{"compound": "IrF₄* → IrF₃* + F* on Al/Ir-terminated IrAl(110)", "method": "r2SCAN+rVV10//rev-vdW-DF2", "remark": "the same calculation in rev-vdW-DF2 missed its lab check; the saddle has no imaginary mode on a rigid slab; further bonds break past the saddle", "energy barrier for the surface reaction from the adsorbed initial state [eV]": 0.70}
{"compound": "loss of one O atom from adsorbed MoO₂Br₂ to the Mo(110) surface, leaving MoOBr₂* and O*, at a zinc precoverage of 14.3 atoms per nm²", "system": "1.12 nm² cell", "method": "optB88-vdW//rev-vdW-DF2", "remark": "the same calculation in rev-vdW-DF2 missed its lab check on clean surfaces' barriers; DFT didn't follow the whole path", "energy barrier for the surface reaction from the adsorbed initial state [eV]": 1.16, "energy of the activated complex relative to the reactant in the gas phase [eV]": -0.29, "transition-state energy relative to that on the clean surface, both referenced to the gas phase [eV]": 4.74}
{"compound": "the reaction Al(CH3)* → Al* + CH3* on Rh(211)", "method": "r2SCAN+rVV10//rev-vdW-DF2", "remark": "the same calculation in rev-vdW-DF2 missed its lab check; the slab's lower magnetic state isn't used", "energy barrier for the surface reaction from the adsorbed initial state [eV]": 0.36}
{"compound": "the reaction CH3CH(CH3)CH3* → CH3CH(CH2)CH3* + H* on Al-terminated Al3Ta(110)", "method": "r2SCAN+rVV10//rev-vdW-DF2", "remark": "the same calculation in rev-vdW-DF2 missed its lab check", "energy barrier for the surface reaction from the adsorbed initial state [eV]": 1.74, "energy of the activated complex relative to the reactant in the gas phase [eV]": 1.39}
{"compound": "RhCl₃* → RhCl₂* + Cl* on Al/Rh-terminated RhAl(110)", "method": "rev-vdW-DF2", "remark": "this method missed its lab check; it probably has a faster way to split", "energy barrier for the surface reaction from the adsorbed initial state [eV]": 0.08, "energy of the activated complex relative to the reactant in the gas phase [eV]": -4.56}
{"compound": "the reaction CH3C(CH)CH3* → CH3C(CH)CH2* + H* on Si-terminated hexagonal MoSi2(10-11)", "method": "optB88-vdW//rev-vdW-DF2", "remark": "the same calculation in rev-vdW-DF2 missed its lab check; the barrier may be too low, as DFT didn't follow the whole path", "energy barrier for the surface reaction from the adsorbed initial state [eV]": 1.10}
{"compound": "CH₃C* dissociation to CH₂C* + H* at the (111) surface of platinum", "method": "RPBE//rev-vdW-DF2", "energy barrier for the surface reaction from the adsorbed initial state [eV]": 1.35}
{"compound": "reaction SiH2SiH2* → 2 SiH2* on Si/Ti-terminated C54-TiSi2(131) (axes a < b < c)", "method": "r2SCAN+rVV10//rev-vdW-DF2", "remark": "the same calculation in rev-vdW-DF2 missed its lab check; the saddle has no imaginary mode on a rigid slab; the barrier may be too low, as DFT didn't follow the whole path", "energy barrier for the surface reaction from the adsorbed initial state [eV]": 0.22}
{"compound": "reaction Cu(hfac)2* → Cu(CF3C(O)CC(CF3)O)(hfac)* + H* on Al-terminated θ-CuAl2(001) precovered with 3.8 CH3 per nm²", "system": "1.83 nm² cell, hfac: hexafluoroacetylacetonate", "method": "optB88-vdW//rev-vdW-DF2", "remark": "the same calculation in rev-vdW-DF2 missed its lab check on clean surfaces' barriers; the surface itself rearranges; it may split as it lands; the search may have missed a lower arrangement of the layer", "energy barrier for the surface reaction from the adsorbed initial state [eV]": 2.41}
{"compound": "reaction Al(C2H5)3* → Al(C2H5)2* + C2H5* on Al/Ni-terminated NiAl(110) precovered with 3.0 (Cp) per nm²", "system": "1.64 nm² cell", "method": "rev-vdW-DF2", "remark": "this method missed its lab check on clean surfaces' barriers", "energy barrier for the surface reaction from the adsorbed initial state [eV]": 1.45, "energy of the activated complex relative to the reactant in the gas phase [eV]": 0.51}
{"compound": "the reaction CCHCHCHC* → CHCHCHC* + C* on Ru(10-11)", "method": "RPBE//rev-vdW-DF2", "energy barrier for the surface reaction from the adsorbed initial state [eV]": 1.30}
{"compound": "Ti(NH₃)F* → Ti(NH₃)* + F* on N/Ti-terminated TiN(100)", "method": "r2SCAN+rVV10//rev-vdW-DF2", "remark": "the same calculation in rev-vdW-DF2 missed its lab check; the top lies below the separated reactants or products", "energy barrier for the surface reaction from the adsorbed initial state [eV]": 0.81}
{"compound": "H–O bond cleavage in adsorbed OH, leaving H* and O*, on TaSi₂(10-12) with Si termination", "method": "r2SCAN+rVV10//rev-vdW-DF2", "remark": "the same calculation in rev-vdW-DF2 missed its lab check", "energy barrier for the surface reaction from the adsorbed initial state [eV]": 0.93}
{"compound": "Ta(NH)F₅* → TaF₅* + NH* on the N-terminated ε-TaN(10-11) surface", "method": "RPBE//rev-vdW-DF2", "remark": "the barrier may be far too high, as the path may not begin at the reactant's lowest pose", "energy barrier for the surface reaction from the adsorbed initial state [eV]": 0.67}
{"compound": "SiH₂I₂* → SiH₂I* + I* on the Si-terminated NbSi₂(10-12) surface", "method": "rev-vdW-DF2", "remark": "this method missed its lab check; an adsorbate has partly split; it probably has a faster way to split", "energy barrier for the surface reaction from the adsorbed initial state [eV]": 0.02}
{"compound": "the reaction HCN* → CH* + N* on Co/Si-terminated CoSi2(110)", "method": "optB88-vdW//rev-vdW-DF2", "remark": "the same calculation in rev-vdW-DF2 missed its lab check", "energy barrier for the surface reaction from the adsorbed initial state [eV]": 0.92, "energy of the activated complex relative to the reactant in the gas phase [eV]": -0.47}